Computed values

crystal & system & theory & B-O Wiberg bond order (bond to the leaving group) & intrinsic atomic orbital charge on the central B [e] & intrinsic atomic orbital charge on the leaving O [e] & B-O Wiberg bond order (forming bond) \\
\hline
first transition state in the aqueous cleavage of the B-O bond of B(OH)2-OSi(OH)3 (a cluster model of borosilicate glass) by acid hydrolysis with H3O⁺ & 4 further explicit waters, etchant at 1 mol/L, associative path; at this point: B-O forms & ωB97M-V/SMD//B3LYP-D4 & 0.90 & 0.94 & -0.87 & 0.26 \\